Simulation summary

formula & space group & case & theory & remark & result & expt. \\
\hline
lead monoselenide & - & sheet, under an in-plane biaxial strain of +4.8% & PET-OMAD-S (machine-learned potential) & - & lowest optical-branch frequency at the BZ center (negative for an imaginary mode) -50.98 cm-1 & - \\
lead gallium hydride PbGa2H2 & P-3m1, no. 164 & - & PBEsol & - & lowest optical-branch frequency at the BZ center (negative for an imaginary mode) 30.56 cm-1 & - \\
iridium nickel silicide IrNiSi & F-43m, no. 216 & - & PBE & - & lowest optical-branch frequency at the BZ center (negative for an imaginary mode) 181.2 cm-1 & - \\
Sc4N3F3 & C2 & - & PET-MAD-S 1.6 (machine-learned potential) & - & lowest optical-branch frequency at the BZ center (negative for an imaginary mode) 140.1 cm-1 & - \\
In2AlAsSb2 & P3m1, no. 156 & - & r²SCAN & - & lowest optical-branch frequency at the BZ center (negative for an imaginary mode) 37.71 cm-1 & - \\
zinc monoselenide & P6_222, no. 180 & - & PBEsol & doubtful & lowest optical-branch frequency at the BZ center (negative for an imaginary mode) 57.56 cm-1; relative permittivity εr (electronic contribution, averaged over directions) 10.40 & ZnSe (F-43m): electronic permittivity 6 \\
cesium aluminum selenide CsAlSe2 & Fd-3m, no. 227 & - & PBEsol & - & lowest optical-branch frequency at the BZ center (negative for an imaginary mode) -94.60 cm-1; ne − no 0.000 & - \\
molybdenum monophosphide & P-6m2, no. 187 & [11-20] axis strained uniaxially by -1% & PBEsol & - & lowest optical-branch frequency at the BZ center (negative for an imaginary mode) 412.5 cm-1 & - \\
NiAs-type nickel monotelluride & P6_3/mmc, no. 194 & ε = -3% along [0001], all other strain components zero & LDA & - & lowest optical-branch frequency at the BZ center (negative for an imaginary mode) 104.8 cm-1 & - \\
cadmium manganese sulfide CdMnS2 & P-3m1, no. 164 & - & SevenNet-l3i5 (machine-learned potential) & not the ground state & lowest optical-branch frequency at the BZ center (negative for an imaginary mode) 49.54 cm-1 & - \\
lead scandium tantalum oxide & Amm2, no. 38 & - & MACE-MPA-0 (machine-learned potential) & - & lowest optical-branch frequency at the BZ center (negative for an imaginary mode) 38.97 cm-1 & - \\
ordered Al0.5Ga0.5 & P4/mmm, no. 123 & external pressure of 8 GPa & r²SCAN & - & lowest optical-branch frequency at the BZ center (negative for an imaginary mode) 160.4 cm-1 & - \\
BAl3P2As2 & Pmm2 & - & SevenNet-l3i5 (machine-learned potential) & - & lowest optical-branch frequency at the BZ center (negative for an imaginary mode) 91.47 cm-1 & - \\
titanium molybdenum nitride TiMoN2 & P-6m2, no. 187 & - & PBEsol & - & lowest optical-branch frequency at the BZ center (negative for an imaginary mode) 156.8 cm-1 & - \\
ZrSiC2 & P3m1, no. 156 & biaxially strained by +2% in the (0001) plane, cell otherwise fixed & PBEsol & - & lowest optical-branch frequency at the BZ center (negative for an imaginary mode) 48.97 cm-1 & - \\
ordered Ga0.625Al0.375P0.375As0.625 & P3m1, no. 156 & - & PET-OMAD-S (machine-learned potential) & - & lowest optical-branch frequency at the BZ center (negative for an imaginary mode) 29.98 cm-1 & - \\
molybdenum vanadium nitride MoVN2 & P4/mmm, no. 123 & - & PBEsol & - & lowest optical-branch frequency at the BZ center (negative for an imaginary mode) -348.0 cm-1 & - \\
ordered Cd0.5Zn0.5S & P3m1, no. 156 & - & PBEsol & - & lowest optical-branch frequency at the BZ center (negative for an imaginary mode) 53.83 cm-1; relative permittivity εr (electronic contribution, averaged over directions) 6.189; directionally averaged long-wavelength refractive index 2.488 & - \\
frankdicksonite (barium difluoride) & - & - & PBE & - & lowest optical-branch frequency at the BZ center (negative for an imaginary mode) 164.9 cm-1; relative permittivity εr (electronic contribution, averaged over directions) 2.332 & electronic permittivity 2.15 \\
nickelous oxide & P4_2/mmc, no. 131 & - & r²SCAN & - & lowest optical-branch frequency at the BZ center (negative for an imaginary mode) 225.2 cm-1 & - \\
IrIn intermetallic & Pm-3m, no. 221 & biaxially strained by +3% in the (001) plane, cell otherwise fixed & PET-OMat-S (machine-learned potential) & - & lowest optical-branch frequency at the BZ center (negative for an imaginary mode) 125.6 cm-1 & - \\
TiBi2FeO6 & C2/m & - & PET-OMat-S (machine-learned potential) & - & lowest optical-branch frequency at the BZ center (negative for an imaginary mode) -239.7 cm-1 & - \\
boron nitride & P-6m2, no. 187 & [1-100], [0001] shear strain component = +0.75% & vdW-DF-cx & doubtful: differences from other cells or methods may come from unequal k-meshes, smearings or other settings & lowest optical-branch frequency at the BZ center (negative for an imaginary mode) 55.05 cm-1 & - \\
InGaPAs & P-4m2 & - & LDA & - & lowest optical-branch frequency at the BZ center (negative for an imaginary mode) 48.39 cm-1 & - \\
TiSiC2 & P3m1 & - & PBE & - & lowest optical-branch frequency at the BZ center (negative for an imaginary mode) 196.8 cm-1 & - \\
ordered Ge0.5Si2.5N4 & Pm, no. 6 & ε = +3% along [010], all other strain components zero & PBE & - & lowest optical-branch frequency at the BZ center (negative for an imaginary mode) 151.2 cm-1 & - \\
anatase titanium(IV) oxide & I4_1/amd, no. 141 & - & PET-OMat-S (machine-learned potential) & - & lowest optical-branch frequency at the BZ center (negative for an imaginary mode) 100.0 cm-1 & - \\
hcp metallic silver & P6_3/mmc, no. 194 & ε_biax = -1.2% in the (0001) plane & PET-OMAD-S (machine-learned potential) & - & lowest optical-branch frequency at the BZ center (negative for an imaginary mode) 77.11 cm-1 & - \\
CuAu-ordered Ga0.5Al0.5As & P-4m2, no. 115 & [001] axis strained uniaxially by +1% & PET-OMat-S (machine-learned potential) & - & lowest optical-branch frequency at the BZ center (negative for an imaginary mode) 86.70 cm-1 & - \\
gadolinium aluminum germanide Gd3AlGe & Pm-3m, no. 221 & - & PET-OMat-S (machine-learned potential) & - & lowest optical-branch frequency at the BZ center (negative for an imaginary mode) 84.26 cm-1 & - \\
La4AgAlSn2 intermetallic & C2/m, no. 12 & - & PET-OMAD-S (machine-learned potential) & - & lowest optical-branch frequency at the BZ center (negative for an imaginary mode) 64.45 cm-1 & - \\
RuMo2Al & Fm-3m & - & MACE-MPA-0 (machine-learned potential) & - & lowest optical-branch frequency at the BZ center (negative for an imaginary mode) -48.69 cm-1 & - \\